First-principles data

## hexagonal Zr₃Pt₂RhZn₃ (P6̄2m, no. 189)
PET-OMAD-S (machine-learned potential) results
remark: without LO-TO splitting
highest zone-center phonon frequency: 223 cm-1

## L10 NiFe, (110) plane strained biaxially by +1%
HSE03 results
remark: without LO-TO splitting
highest zone-center phonon frequency: 245 cm-1

## rhombohedral LiBiS₂ (R3̄m, no. 166), biaxially strained by +1.5% in the (0001) plane, cell otherwise fixed
PBEsol results
remark: without LO-TO splitting
highest zone-center phonon frequency: 258 cm-1

## tetragonal Ba₄Mg (I4/m, no. 87)
r2SCAN results
remark: without LO-TO splitting
highest zone-center phonon frequency: 159 cm-1

## monoclinic Ba₂AuIn₃ (Cm, no. 8)
PBEsol results
remark: without LO-TO splitting
highest zone-center phonon frequency: 139 cm-1

## triclinic Te₂O₃F₂ (P1̄, no. 2), (001) plane strained biaxially by +2%
rVV10 results
remark: without LO-TO splitting
highest zone-center phonon frequency: 666 cm-1

## tetragonal CaLa₂Zn (P4/mmm, no. 123), (100) plane strained biaxially by -1.6%
r2SCAN results
remark: without LO-TO splitting
highest zone-center phonon frequency: 140 cm-1

## Mo3TiC2Sn2 (P3m1)
PBEsol results
remark: without LO-TO splitting
highest zone-center phonon frequency: 672 cm-1

## rhombohedral YLuO₃ (R32, no. 155)
PBEsol results
remark: without LO-TO splitting
highest zone-center phonon frequency: 590 cm-1

## TaV4Mo3 (P4/mmm)
PBEsol results
remark: without LO-TO splitting
highest zone-center phonon frequency: 300 cm-1

## tetragonal La₆InAgZn₄ (I4/mmm, no. 139), uniaxially strained by -2.4% along [001]
PBEsol results
remark: without LO-TO splitting
highest zone-center phonon frequency: 139 cm-1

## rhombohedral HfNbGe₂ (R3̄m, no. 166)
PET-MAD-S 1.6 (machine-learned potential) results
remark: without LO-TO splitting
highest zone-center phonon frequency: 257 cm-1